r²SCAN gives a neutral Zn-site vacancy (12-fold site) in Ag2NiZn5 (space group I4/mmm) (32-site supercell) a mean outward displacement of first-shell atoms from the defect site of -0.099 angstrom and a displacement d_max of the most displaced host atom of 0.263 angstrom.
r²SCAN gives PtSc6Se2(10-10) (space group P-62m) (19.4-Å-thick slab) a surface energy γ of 0.71 J m⁻².